Simulation summary

## the reaction cyclo[C(CH3)(SiI2)CHCHCHCH]* → cyclo[C(CH3)(SiI)CHCHCHCH]* + I* on Si-terminated HfSi(210) (axes b < c < a)
rev-vdW-DF2 results
dTS(Si-I), breaking bond: 3.12 Å
magnitude of the imaginary frequency at the transition state in the rigid-slab approximation: 49 cm⁻¹
net Bader charge of the adsorbate at the transition state: -0.90 e
ΔE_ZPE‡ for the forward reaction: 0.03 eV